When K2SnNb3O9 (space group P3m1) is calculated with r²SCAN, the ρ is 5.25 g cm⁻³, the decomposition energy ΔEd (compound minus competing phases) is 62 meV per atom, the cohesive energy Ec is 5.89 eV/atom and the D(EF) is 0.19 per eV per atom. We ran revTPSS on Sc7Se3S5 (space group R3m, #160) and found that its ρ is 4.06 g cm⁻³ and its D(EF) is 0.40 per eV per atom. We ran r²SCAN on Mg3VS4 (space group Pm-3m) and found that its ρ is 3.02 g cm⁻³, its decomposition energy ΔEd (compound minus competing phases) is 35 meV per atom and its cohesive energy Ec is 4.25 eV/atom. We ran r²SCAN on ferroelectric perovskite cadmium titanate (space group Pna2_1, #33) and found that its ρ is 6.27 g cm⁻³ and its cohesive energy Ec is 5.38 eV/atom. Measurements on CdTiO3 (orthorhombic, Pnma) find a density of 6.5 g/cm³ (298 K). When Mo2Mn3Ge3 (space group P63/mcm) is calculated with r²SCAN, the ρ is 7.73 g cm⁻³, the cohesive energy Ec is 4.21 eV/atom and the D(EF) is 0.386 per eV per atom. When Li2Ti3Sb3 (space group P6_3/mcm, #193) is calculated with r²SCAN, the ρ is 5.69 g cm⁻³, the decomposition energy ΔEd (compound minus competing phases) is 118 meV per atom, the cohesive energy Ec is 3.61 eV/atom and the D(EF) is 0.44 per eV per atom. We ran PBEsol on La2IrB2 (space group Immm, #71) and found that its ρ is 7.04 g cm⁻³, its decomposition energy ΔEd (compound minus competing phases) is 433 meV per atom and its D(EF) is 0.76 per eV per atom. We ran r²SCAN on Ba3Ga2Ge2 (space group Immm, #71) and found that its ρ is 5.29 g cm⁻³, its decomposition energy ΔEd (compound minus competing phases) is -18 meV per atom, its cohesive energy Ec is 3.47 eV/atom and its D(EF) is 0.33 per eV per atom. We ran r²SCAN on PtZr4N3 (space group P63/mmc) and found that its ρ is 8.97 g cm⁻³, its decomposition energy ΔEd (compound minus competing phases) is 140 meV per atom, its cohesive energy Ec is 6.98 eV/atom and its D(EF) is 0.50 per eV per atom. When PbAuF5 (space group C2/c) is calculated with r²SCAN+rVV10, the ρ is 7.13 g cm⁻³, the decomposition energy ΔEd (compound minus competing phases) is 41 meV per atom and the cohesive energy Ec is 3.41 eV/atom. When NaLiCa4Sb2O2 (space group P4/mmm) is calculated with r²SCAN+rVV10, the ρ is 3.83 g cm⁻³, the decomposition energy ΔEd (compound minus competing phases) is 34 meV per atom and the cohesive energy Ec is 4.20 eV/atom. We ran r²SCAN on AcHO (space group R-3m) and found that its ρ is 7.62 g cm⁻³, its decomposition energy ΔEd (compound minus competing phases) is -62 meV per atom and its cohesive energy Ec is 5.26 eV/atom. We ran r²SCAN on Ta6O5N2 (space group I4/mmm) and found that its ρ is 12.79 g cm⁻³, its decomposition energy ΔEd (compound minus competing phases) is 193 meV per atom, its cohesive energy Ec is 7.41 eV/atom and its D(EF) is 0.09 per eV per atom. When In3GaSe3 (space group Pnnm, #58) is calculated with r²SCAN, the ρ is 5.66 g cm⁻³, the decomposition energy ΔEd (compound minus competing phases) is 31 meV per atom and the cohesive energy Ec is 3.07 eV/atom. When Ba2YbAl2O6 (space group R-3m, #166) is calculated with r²SCAN, the ρ is 5.76 g cm⁻³, the decomposition energy ΔEd (compound minus competing phases) is 41 meV per atom and the cohesive energy Ec is 5.93 eV/atom. We ran r²SCAN+U on MgCo2V2O8 (space group C2/m, #12) and found that its ρ is 4.32 g cm⁻³ and its decomposition energy ΔEd (compound minus competing phases) is 19 meV per atom. We ran PBEsol on MgNi4H4 (space group I4/m, #87) and found that its ρ is 6.57 g cm⁻³, its decomposition energy ΔEd (compound minus competing phases) is 17 meV per atom and its D(EF) is 0.37 per eV per atom. We ran r²SCAN on U2Re2C3 (space group C2/m) and found that its ρ is 15.10 g cm⁻³, its decomposition energy ΔEd (compound minus competing phases) is -37 meV per atom, its cohesive energy Ec is 7.27 eV/atom and its D(EF) is 0.46 per eV per atom. When Sn4Se3S (space group R-3m, #166) is calculated with r²SCAN+rVV10, the ρ is 5.50 g cm⁻³ and the cohesive energy Ec is 3.55 eV/atom. We ran r²SCAN on Zn2SiO4 (space group Pnma) and found that its ρ is 5.02 g cm⁻³, its decomposition energy ΔEd (compound minus competing phases) is 63 meV per atom and its cohesive energy Ec is 4.91 eV/atom. Measurements on Zn2SiO4 (willemite, R-3) find a density of 4 g/cm³ (specific gravity). When MgMn4S5 (space group I4/mmm, #139) is calculated with r²SCAN, the ρ is 3.87 g cm⁻³, the decomposition energy ΔEd (compound minus competing phases) is 37 meV per atom and the cohesive energy Ec is 4.13 eV/atom. When Y2TeO6 (space group P321) is calculated with r²SCAN, the ρ is 5.42 g cm⁻³, the decomposition energy ΔEd (compound minus competing phases) is 12 meV per atom and the cohesive energy Ec is 5.84 eV/atom. When Be4PoTe3 (space group R3m, #160) is calculated with r²SCAN+rVV10, the ρ is 5.65 g cm⁻³ and the cohesive energy Ec is 3.55 eV/atom. We ran r²SCAN on Co4Be3Si (space group Im-3m) and found that its ρ is 6.74 g cm⁻³, its decomposition energy ΔEd (compound minus competing phases) is 12 meV per atom, its cohesive energy Ec is 4.73 eV/atom and its D(EF) is 0.32 per eV per atom.